Compound  Symmetry  Case  Theory  Remark  Result
rhodium metal (Rh)  Fm-3m  (1 3 2) face, off-cut from (111), not reconstructed  DFT (PBEsol)  not checked against measurements  surface energy γ 2.94 J m-2
isolated B⁰–Zr⁰ atom pair  -  classical trajectories on the repulsive branch of the lowest potential curve found, at the stated c.m. energy  scalar-relativistic LDA  not checked against measurements  elastic momentum-transfer cross section Q<sub>m</sub> at 100 eV 2.35 Å²; elastic momentum-transfer cross section Q<sub>m</sub> at 300 eV 1.33 Å²; elastic momentum-transfer cross section Q<sub>m</sub> at 1000 eV 0.599 Å²; elastic momentum-transfer cross section Q<sub>m</sub> at 3000 eV 0.251 Å²
Si(100)-(2×1) with two Cl atoms per dimer, one at each end  -  C atom (in CH3; bonded to 3 H, and to Si of the surface) of reacted HfCp2Me2 (split into C11H13ClHf (with Cl from the slab, with no bond to the surface) and CH3 (on Si)), adsorption density 0.85 nm⁻²  PBEsol ΔSCF on r²SCAN+rVV10 geometries  its lab check passed, but had no case like this; other products may be lower  C 1s BE (vs. E<sub>vac</sub> of the adsorbate-free surface, one-point calibration to experiment) 289.03 eV
non-crystalline In–Ga–Zn oxide with [In]:[Ga]:[Zn] = 1:2:1  -  O atom (neighbours Ga at 2.00 Å (which has 5 O), Zn at 2.10 Å (5 O), In at 2.11 Å (5 O), In at 2.12 Å (5 O)), no defects, quench #2, broadening = 1 eV, energy calibrated to expt. ZnO peak  r²SCAN with half a core hole  not checked against measurements; a learned potential made the glass  cross section at the 1st of 3 maxima in the O K-edge NEXAFS spectrum 0.66 Mb; O K-edge XAS peak cross-section (peak 2 of 3) 1.05 Mb; photoabsorption cross-section σ at the 3rd of 3 O K-edge peaks 0.84 Mb
CH<sub>3</sub>O/Mo(321)  -  in-plane cell area 1.11 nm²  rev-vdW-DF2  -  average formation energy ΔE<sub>form</sub> per adsorbed species at 0.9 adsorbates/nm², with gaseous CH<sub>4</sub>, H<sub>2</sub>O and H<sub>2</sub> as references -0.82 eV; average formation energy ΔE<sub>form</sub> per adsorbed species at 3.6 adsorbates/nm², with gaseous CH<sub>4</sub>, H<sub>2</sub>O and H<sub>2</sub> as references -0.81 eV; average formation energy ΔE<sub>form</sub> per adsorbed species at 5.4 adsorbates/nm², with gaseous CH<sub>4</sub>, H<sub>2</sub>O and H<sub>2</sub> as references -0.76 eV; average formation energy ΔE<sub>form</sub> per adsorbed species at 8.1 adsorbates/nm², with gaseous CH<sub>4</sub>, H<sub>2</sub>O and H<sub>2</sub> as references -0.55 eV; average formation energy ΔE<sub>form</sub> per adsorbed species at 9.0 adsorbates/nm², with gaseous CH<sub>4</sub>, H<sub>2</sub>O and H<sub>2</sub> as references -0.44 eV; average formation energy ΔE<sub>form</sub> per adsorbed species at 10.8 adsorbates/nm², with gaseous CH<sub>4</sub>, H<sub>2</sub>O and H<sub>2</sub> as references -0.17 eV
conversion of H<sub>3</sub>PO<sub>4</sub> and SiH(OH)<sub>2</sub>(OSiH<sub>3</sub>) to P(O)(OH)<sub>2</sub>(OSiH(OH)<sub>2</sub>) and SiH<sub>3</sub>(OH) in aqueous medium  -  pure water as a continuum only, non-dissociated solutes at 1 mol/L  ωB97M-V/C-PCM//B3LYP-D4  checked against only a few measurements  reaction free energy at 25 °C 10.7 kJ mol⁻¹
OsAl  Pm-3m  bound F–vacancy pair, with the vacancy on the Al site,, F with 2 Al neighbors, one Os vacates its site to form the antisite Os_Al, incl. vacancy formation, μ_F from F<sub>2</sub>(g), μ_Al from pure Al  r²SCAN+rVV10 on rescaled r²SCAN geometries  not checked against measurements  solution energy E<sub>sol</sub> excluding zero-point energy 1.06 eV; solution energy E<sub>sol</sub> with r²SCAN ZPE 1.06 eV
wurtzite GaN with 16.7% Sc on the cation sublattice  -  film orientation (0001), -2% biaxial strain, single quasi-random Ga<sub>40</sub>Sc<sub>8</sub>N<sub>48</sub> supercell, lowest unconstrained path located for switching 48 formula units  r2SCAN meta-GGA  not checked against measurements  ΔE<sub>sw</sub> (switching barrier) 108.6 meV per formula unit
a C dangling bond (backed by three Si) with added F near the interface of SiO2 on 4H-SiC(11-20)  -  0.9 Å into the 4H-SiC from interface 1  HSE06 hybrid DFT  one site in one model  total spin magnetization in charge state 0 0.00 μB; length of the shortest bond formed by the F atom, with C, charge state 0 1.418 Å; net atomic charge on the F atom from IAO population analysis, charge state 0 -0.31 e
bare m-HfO<sub>2</sub>(-111) surface  -  surface Hf atom (bonded to 6 O, and to F of the adsorbate; 0.8 Å below the adsorbate-free surface's top heavy atom) beside reacted ClF3 (split into ClF (on O) and 2 × F (on Hf)), adsorption density 0.76 nm⁻²  PBEsol ΔSCF on r²SCAN+rVV10 geometries  its lab check passed, but had no case like this; its calibration, in a metal, may not carry over; other products may be lower; less sure for a transition metal in a compound  Hf 4f7/2 BE (vs. E<sub>vac</sub> of the adsorbate-free surface, one-point calibration to experiment) 21.19 eV
Si<sub>28</sub>B<sub>6</sub>P<sub>4</sub>O<sub>75</sub> glass (a borophosphosilicate with Si, B and P in the atomic proportions 14:3:2)  -  reaction P=O + H2O → P(OH)-OH of one molecule with one P=O bond, attack on P with 4 O ligands, at one double bond of length 1.45 Å selected for a low TS, its O attached to 1 P  r²SCAN+rVV10  this method missed its lab check on reaction energies; the glass is a bond-switching model  product-state energy with the free molecule plus empty glass as the zero of energy (negative = more stable) 0.26 eV
B3 aluminum phosphide  -  Si replacing P  HSE06 hybrid DFT  -  minimum Si–Al interatomic distance in charge state +1 2.44 Å; off-center displacement of Si (charge state +1) 0.09 Å; minimum Si–Al interatomic distance in charge state 0 2.40 Å; off-center displacement of Si (charge state 0) 0.09 Å
Si-doped polar orthorhombic HfO<sub>2</sub> (Pca2₁) with Si on 6.25% of cation sites  -  (111) epitaxial film, +1% biaxial strain, alloy modeled by one Hf<sub>30</sub>Si<sub>2</sub>O<sub>64</sub> SQS  r²SCAN+rVV10  -  mass density 10.032 g/cm3; effective polar phonon frequency 282 cm^-1
CH<sub>3</sub>NH(ads) → CH<sub>3</sub>N(ads) + H(ads) on the Ir(111) surface  -  -  rev-vdW-DF2  not checked against measurements  surface reaction energy ΔE, each adsorbate in its own cell -0.46 eV
SrIn  Fdd2  r2SCAN-optimized geometry with lattice parameters c < a < b  LAK + Boltzmann transport with a constant mean free path  the same calculation in r2SCAN missed its lab check; its Fermi surface is small, so slight doping could change this greatly; so anisotropic that a polycrystal's value can lie far from the mean  ordinary R<sub>H</sub> (B ∥ a, B → 0, 295 K) -30.3 ×10⁻¹⁰ m³/C; ordinary R<sub>H</sub> at 295 K (H ∥ b, low-field limit, negative if electron-like) 77.9 ×10⁻¹⁰ m³/C; low-field ordinary R<sub>H</sub> (295 K, H ∥ c) -83.5 ×10⁻¹⁰ m³/C; 295 K ordinary Hall coeff. (low field, avg. over directions, − for electrons, + for holes) -12.0 ×10⁻¹⁰ m³/C
gas-phase abstraction Ti(N(CH3)2)3Cp + H → Ti(CH3NCH2)(N(CH3)2)2Cp + H2  -  -  PBE0-D3(BJ)//ωB97X-D3(BJ)  the same calculation in ωB97M-V missed its lab check on transition metals' reaction enthalpies  molar reaction enthalpy Δ<sub>r</sub>H at T = 298 K -81.2 kJ mol⁻¹
O vacancy–H complex near the amorphous Al<sub>2</sub>O<sub>3</sub>/bixbyite In<sub>2</sub>O<sub>3</sub>(001) interface  -  located in bixbyite-type In<sub>2</sub>O<sub>3</sub> at a distance of 4.7 Å from interface 1  HSE06 hybrid DFT  one site in one model; shallow levels aren't counted; the passivant doesn't stay bonded at the defect; its depth differs with its charge  q<sub>stable</sub> (E<sub>F</sub> = E<sub>VBM</sub> of bixbyite In<sub>2</sub>O<sub>3</sub>) 3 e; net charge of the most stable defect state when E<sub>F</sub> coincides with E<sub>C</sub> of bixbyite In<sub>2</sub>O<sub>3</sub> 1 e
amorphous InGaZnO<sub>4</sub> generated with a cooling rate of 270 K/ps  -  O atom (bonded to 1 Ga and 2 Zn; 2.48 Å from the defect) at interstitial H (charge +1; as a hydroxyl; nearest metals Ga at 2.4 Å, In at 2.6 Å, In at 2.8 Å, Zn at 2.9 Å and Ga at 3.1 Å)  LAK on r²SCAN geometries  such values missed their lab check; a learned potential made the glass  ¹⁷O quadrupole coupling constant (C_Q) 4.28 MHz
inner-site O_N defect in an isolated WSi<sub>2</sub>N<sub>4</sub> monolayer  -  -  HSE06 hybrid DFT  such sites, shapes and spins missed their lab check  total spin magnetisation (q = +1) 0.0 μB; d<sub>NN</sub>(O–Si), q = +1 1.75 Å; Bader (QTAIM) charge of the O atom, q = +1 -1.43 e; total spin magnetisation (q = 0) 1 μB; d<sub>NN</sub>(O–W), q = 0 2.04 Å; Bader (QTAIM) charge of the O atom, q = 0 -1.17 e
the gas-phase reaction Mo(CO)5(SMe2) → Mo(CO)5 + Me2S  -  -  PBE0-D3(BJ)  this method missed its lab check  reaction enthalpy for bond cleavage at 298 K 138.3 kJ mol⁻¹; ΔrS(298 K, 1 bar) 163 J/(mol K)
cubic boron arsenide  F-43m  C replacing As, charge -1, atom: B with 1 C at 1.73 Å and 3 As at 2.14 Å, 1.7 Å from the defect  r²SCAN ΔSCF  such values missed their lab check, which had only other elements  ΔBE(B 1s) vs. defect-free bulk -0.13 eV; initial-state B 1s binding-energy shift with respect to the pristine crystal -0.18 eV; final-state term of the B 1s CLS (referenced to the defect-free bulk) 0.05 eV
bare Ru(10-10)  -  reaction BuSH → SBu* + H* (by S-H scission; BuSH = butanethiol), 0.92 nm² cell, gas at 10 Pa  transition-state theory on rev-vdW-DF2//r²SCAN+rVV10  this method missed its lab check on sticking probabilities; an upper limit; its electronic state is in doubt; no saddle was found; r2SCAN+rVV10's magnetism here may be an artefact  log10 of the net turnover frequency in s⁻¹ at 150 °C, neglecting competing reactions 4.4; log10 of the net turnover frequency in s⁻¹ at 250 °C, neglecting competing reactions 4.4; log10 of the net turnover frequency in s⁻¹ at 350 °C, neglecting competing reactions 4.3; log10 of the net turnover frequency in s⁻¹ at 450 °C, neglecting competing reactions 4.3
W  Pm-3n  Ru migration by the interstitial mechanism  RPBE on r²SCAN geometries  not checked against measurements  solution energy at the highest saddle point, relative to bulk Ru 7.07 eV
a free-standing (101) film of 8 cation layers cut from polar orthorhombic (Pca21) Hf0.5Zr0.5O2  -  polar axis c, Hf and Zr in alternate planes, with 3 H2O taken up on each face and 1 × (H⁺ taken off on the positive face and H⁺ added on the negative face) per 37 Å² cell  PBEsol on r²SCAN+rVV10 geometries  not checked against measurements; some molecules are loosely bound and turn easily; sensitive to the arrangement of H  vacuum level difference between the polar faces (positive minus negative) -0.44 eV
a Si dangling bond (backed by two Si and one O) near the interface of HfO2/nitrided SiO2 on Si(001)  -  0.4 Å into the Si from interface 4, the lower (001) face of Si against SiO2, Fermi level at the VBM of Si, against H2 molecules  HSE06 hybrid DFT  one site in one model; not checked against measurements  formation energy of the charge state +1 defect from the hydrogen-passivated site 1.14 eV; formation energy of the charge state 0 defect from the hydrogen-passivated site 1.38 eV; formation energy of the charge state -1 defect from the hydrogen-passivated site 2.47 eV
wurtzite GaN with 8.33% Mg and 8.33% Zr on the cation sublattice  -  (0001) epitaxial film, -2% biaxial strain, alloy modeled by one Ga<sub>40</sub>Mg<sub>4</sub>Zr<sub>4</sub>N<sub>48</sub> SQS  r²SCAN+rVV10  this method missed its lab check  ε∞ (E ⊥ c) 5.50; optical dielectric constant along the c-axis 5.79
C11b-WSi<sub>2</sub> (311) twin  -  -  r2SCAN meta-GGA  not checked against measurements  specific grain boundary energy 2.216 J m-2; excess volume per area, ΔV/A 0.34 Å
F at the asymmetric Σ75 52.2° GB with planes (3 -4 0)/(2 -11 10) in face-centred cubic Cu  -  lowest-energy configuration from the search, coverage 2.09 nm⁻²  RPBE  not checked against measurements  average segregation energy per solute atom, referenced to the solute's most stable site in bulk Cu (negative = bound) -1.13 eV
gas-phase dissociative electron attachment e⁻ + HfCl3(Me-amd) → HfCl3 + Me-amd⁻  -  Me-amd: N,N'-dimethylacetamidinato  r²SCAN-D4//ωB97X-D3(BJ)  not checked against measurements  thermochemical threshold E<sub>th</sub>(0 K) 3.37 eV
amorphous In-Ga-Zn oxide (In:Ga:Zn = 5:1:3)  -  Zn atom (bonded to 5 O; 3.86 Å from the defect) at an O vacancy holding two H (charge 0; as two H on metals; the missing O was bonded to 3 In and 1 Ga; nearest metals Ga at 1.9 Å, In at 2.3 Å, In at 2.3 Å, In at 2.4 Å and In at 3.5 Å)  r2SCAN meta-GGA  not checked against measurements; a learned potential made the glass; with the core hole its sign may differ  Zn 1s XPS binding energy shift (initial-state approximation) referenced to the mean of all Zn sites in the defect-free film -0.14 eV; initial-state Zn 1s core-level shift (CLS) from the same atom's binding energy in the pristine structure -0.02 eV
Al<sub>2</sub>O<sub>3</sub> (amorphous, 7.2 surface F per nm²)  -  RuO4 adsorbed, A = 1.11 nm² per cell  r²SCAN+rVV10  one patch of a glass that a learned potential made; the slab has a lower form  nearest-neighbour distance from the molecule's O to surface Al 1.98 Å; net Bader charge on the adsorbed molecule -0.02 e
amorphous In-Zn-O with In:Zn = 1:1  -  O atom (bonded to 2 In and 2 Zn; 2.65 Å from the defect) at an O vacancy holding one H (charge -1; as H on metal; the missing O was bonded to 2 In and 1 Zn; nearest metals In at 1.6 Å, In at 1.8 Å, Zn at 2.3 Å, In at 3.2 Å and In at 3.3 Å)  LAK on r²SCAN geometries  such values missed their lab check; a learned potential made the glass; the structure isn't a minimum in HSE06; it may ionize in a larger cell; metals trap two of the electrons, and in HSE06 such forms are almost never as stable as charge +1  ¹⁷O quadrupole coupling constant (C_Q) -1.05 MHz